Calculated properties

When AuSr8Sb5 (I-4) is calculated with r²SCAN+rVV10, the d_NN(Sr–Sb) is 3.27 Å and the d_NN(Sr–Au) is 3.36 Å.
We ran r2SCAN meta-GGA on ThNa2Cs2O4 (C2/m) and found that its d_NN(Th–O) is 2.29 Å, its d_NN(Na–O) is 2.31 Å and its d_NN(Cs–O) is 2.92 Å.
When In3Au8Ag2 (C2/m) is calculated with r2SCAN meta-GGA, the d_NN(Au–In) is 2.75 Å, the distance between nearest gold atoms is 2.77 Å and the d_NN(Ag–Au) is 2.78 Å.
We ran r²SCAN+rVV10 on TeSe2 (P1) and found that its distance between nearest selenium atoms is 2.38 Å and its d_NN(Te–Se) is 2.56 Å.
When Pt12MgY3 (P4/mmm) is calculated with r2SCAN meta-GGA, the d_NN(Mg–Pt) is 2.77 Å, the distance between nearest platinum atoms is 2.77 Å and the d_NN(Y–Pt) is 2.87 Å.
When MgO (P63mc) is calculated with r2SCAN meta-GGA, the d_NN(Mg–O) is 1.97 Å.
We ran r2SCAN meta-GGA on Ta2ReBe2 (P4/mbm) and found that its distance between nearest beryllium atoms is 2.11 Å, its d_NN(Ta–Be) is 2.45 Å and its d_NN(Re–Be) is 2.52 Å.
When PuLi3S4 (P2/c) is calculated with r2SCAN meta-GGA, the d_NN(Pu–S) is 2.53 Å and the d_NN(Li–S) is 2.58 Å.